Crystal  Symmetry  System  Functional  Remark  Result
NbMo2Se2Te4  P3m1  Va_Mo⁰ (site 2 of 2), 36-atom host supercell, chemical potentials taken from the elemental phases  mBEEF  doubtful: it includes the strain energy of another functional's geometry  formation energy 3.10 eV
PdSnF6  P-31c  Bi_Pd, 1 out of 6  DFT-PBEsol  -  density of states within about 0.4 eV of the Fermi level 0.496 states/eV per atom
Ca6PtO8  Fm-3m  S_O (6-fold site), 1 out of 32  DFT-HSE06  -  computed widest gap near the Fermi level 3.598 eV; computed gap between filled and empty levels 3.598 eV
Mo3Cr  P4/mmm  (1 1 0) facet, 8.7 Å thick film  DFT-r2SCAN  -  density of states within about 0.2 eV of the Fermi level 0.879 states/eV per atom